First-principles data

Formula	System	Functional	Remark	Core-level Y 3d binding-energy shift (relative to the same site in the perfect crystal) [eV]	Core-level Y 3d binding-energy shift (relative to the mean over Y's sites in the perfect crystal) [eV]
cubic yttrium(III) oxide	pair made of an aluminum substitutional on yttrium and an oxygen vacancy, charge 0, on the Y site with 6 O at 2.25 to 2.33 Å, atom: Y with 5 O at 2.22 to 2.30 Å, 2.3 Å from the defect	PBEsol ΔSCF on r²SCAN geometries	such values missed their lab check, which had only other elements	-0.07	-0.10